When KY2F7 (Cmmm, orthorhombic) is calculated with r2SCAN, the lowest optical-branch frequency at the BZ center (negative for an imaginary mode) is 14.94 cm⁻¹, the ⟨ε∞⟩ is 2.065 and the directionally averaged long-wavelength refractive index is 1.437.
We ran r2SCAN on Mg2ZnSTe2 (Imm2, orthorhombic) and found that its lowest optical-branch frequency at the BZ center (negative for an imaginary mode) is 48.77 cm⁻¹, its ⟨ε∞⟩ is 5.369 and its directionally averaged long-wavelength refractive index is 2.317.